SevenNet-0 (machine-learned potential) predicts that NbRuCoAl [P4mm] (+2% uniaxial strain along [001]) (remark: doubtful: it relaxed to a cell whose proportions differ from the given one's by over 8%; without LO-TO splitting) has an ω_max(Γ) of 309 cm⁻¹.